Calculations on K3SiTe3 (C2/m) with SevenNet-0 (machine-learned potential) yield a shear modulus (Hill average) of 5.10 GPa, a Young's modulus (Hill average) of 13.18 GPa, a Poisson's ratio (Hill average) of 0.293, a longitudinal speed of sound in a polycrystal of 2.333 km/s, a transverse speed of sound in a polycrystal of 1.262 km/s and an elastic Debye temperature of 123.5 K.